DFT results

Calculations on molybdenum silicide (MoSi) in Pnma with r2SCAN yield a plasma frequency of 1.49 eV, a rms Fermi velocity of 3.38 ×10⁵ m/s, a resistivity times mean free path of 83.1 ×10⁻¹⁶ Ω m², a lowest plasma frequency of 1.05 eV, a highest plasma frequency of 1.78 eV and a resistivity times mean free path along best axis of 58.6 ×10⁻¹⁶ Ω m². With r2SCAN, we obtain for barium gold arsenide (BaAu4As3) in P4/mmm a plasma frequency of 3.60 eV, a rms Fermi velocity of 6.23 ×10⁵ m/s, a resistivity times mean free path of 24.4 ×10⁻¹⁶ Ω m², a lowest plasma frequency of 3.19 eV, a highest plasma frequency of 3.79 eV and a resistivity times mean free path along best axis of 22.6 ×10⁻¹⁶ Ω m².